tetragonal Zr4RuRh [P4/mmm, no. 123] was studied in PBEsol, where its DOS near EF (about ±0.2 eV) equals 0.790 states/eV per atom, its Hill-averaged shear modulus GH equals 64.45 GPa, its E_VRH equals 168.9 GPa, its c11 equals 256.6 GPa, its c12 equals 106.9 GPa and its c13 equals 103.5 GPa.
A Si_P center (site 4 of 8) in orthorhombic thallium pentaphosphide [Pmc21, no. 26] (1/20 substitution) was studied in r2SCAN, where its calculated width of the largest electronic gap close to EF equals 0.312 eV and its calculated energy gap between occupied and unoccupied states equals 0.000 eV.
A Fe_In center (site 1 of 2) in bixbyite indium oxide (1/16 substitution) was studied in rVV10+U, where its total spin magnetic moment of the cell equals 5 μ_B and its maximum site-projected spin moment equals 4.280 μ_B.
BaTiRhP2 [I-4m2] was studied in PET-MAD-S 1.6 (machine-learned potential) (remark: without LO-TO splitting), where its highest phonon wavenumber at q = 0 (without LO–TO splitting) equals 372 cm⁻¹.